Simulation summary

formula & system & theory & remark & ⁷³Ge principal hyperfine coupling constant of smallest magnitude [MHz] & ⁷³Ge principal hyperfine coupling constant of intermediate magnitude [MHz] & ⁷³Ge A-tensor eigenvalue of largest magnitude [MHz] \\
\hline
tetragonal GeO2 & Va_Ge–Si_Ge pair, charge -3, spin 1/2, about C1 symmetry, nucleus: Ge with 6 O at 1.77 to 1.95 Å, 3.55 Å from the atom with the most spin & hybrid DFT (HSE06) & the isotropic part lacks core polarization & 0.49 & 0.66 & 0.68 \\